When Zn3InGaO6 [No. 160] is calculated with r2SCAN, harmonic, the highest r2SCAN phonon frequency is 673 cm^-1, the minimum r2SCAN phonon frequency at cell-doubling zone-boundary points (negative if imaginary) is 30 cm^-1, the ratio of upper to lower edge energy of the lowest-energy phonon gap with the r2SCAN meta-GGA (taken as 1 if gapless) is 1, the RMS displacement of In along one axis at 0 K (r2SCAN) is 0.033 Å, the mean vibration frequency of indium atoms with the r²SCAN meta-GGA is 175 cm^-1 and the average force constant of the In atoms from the r2SCAN meta-GGA is 268 N/m.

As measured, CdTe (F-43m) has a formation enthalpy of -92.5 kJ/mol, or -0.479 eV/atom (single crystal, 298 K). When CdTe [No. 160] is calculated with HSE06, the heat of formation is -0.6 eV/atom.

We ran r2SCAN+rVV10 on YBiTe(210) surface [No. 62] and found that its specific surface energy is 0.8 J m-2.

When the (110) surface of Y2Co3Al9 [Cmcm] (no spin) is calculated with r²SCAN, the vacuum work function is 4.3 eV.

When Cu2SiSe3 [No. 9] is calculated with perturbation theory (r2SCAN), the electronic relative permittivity εel provided to AMSET is 10.3.

We ran r²SCAN on Ca6MoO8 [Fm-3m] and found that its crystal density is 3.64 g cm⁻³, its energy above the convex hull of competing phases is 35 meV per atom and its cohesive energy per atom is 5.72 eV/atom.

We ran r2SCAN+rVV10 on CdClF [No. 166] and found that its DOS effective mass of electrons mde is 0.40 m₀, its hole DOS mass is 7.19 m₀, its minimum interband spacing to the next-higher band over near-edge electron states is 2.13 eV, its minimum directional electron effective mass is 0.41 m₀, its effective electron mass mn* in the direction of largest mass is 0.43 m₀ and its absolute CBM offset between spin channels is 0.00 eV.

We ran r²SCAN on BaCuO2 [No. 63] and found that its crystal density is 5.87 g cm⁻³, its energy above the convex hull of competing phases is -26 meV per atom and its cohesive energy per atom is 4.77 eV/atom.

We ran G0W0 with spin-orbit coupling on ScIn(BO3)2 [No. 148] and found that its theoretical bandgap energy is 6.8 eV.

When Li5VSi2O8 [No. 5] is calculated with r2SCAN+U (remark: the magnetic order is undecided), the net magnetization is 0.1 μB/atom.

When Sc2SeS2 [Fddd] is calculated with r²SCAN, the B0 is 59 GPa.

When Ho5S7 [No. 12] (wavelength: 633, thickness: 10) is calculated with GGA-PBEsol, the smallest eigenvalue of the plasma frequency tensor is 1.04 eV, the principal plasma energy ratio ħω_p,mid/ħω_p,max is 0.49, the spectral width of the transparent region above the lowest plasmon frequency is 0.04 eV, the 633 nm reflectivity is 19 %, the plasmonic FOM (−Re ε/Im ε) at 633 nm is 0.00 and the CIE L* is 53.

When Zn2PtO4 [No. 74] is calculated with r²SCAN, the heat of formation is -1.2 eV/atom.

When Ni2HfSb(11-20) surface [No. 194] (nonmagnetic calculation) is calculated with r²SCAN, the vacuum work function is 4.4 eV.

We ran HSEsol on Cd2Zn2Te3Se [No. 5] and found that its theoretical bandgap energy is 1.7 eV.

We ran r²SCAN on Fe6BP [No. 5] and found that its heat of formation is -0.2 eV/atom.